Simulation summary

Formula & Space group & Theory & Remark & Directional harmonic mean hole mass ⟨1/m$_h$*⟩⁻¹ [m_0] \\
\hline
AlGaSe$_4$Sr & P4/nbm & PBEsol+D3 & - & 0.648 \\
ordered Cd$_{0.5}$Zn$_{0.5}$Al$_{0.5}$In$_{1.5}$O$_4$ & R3m & optPBE-vdW & doubtful & 1.330 \\
AlGa2P2Sb & Cm & TASK & doubtful & 0.292 \\
Hf$_2$N$_2$S & I4/mmm & AM05 & - & 0.658 \\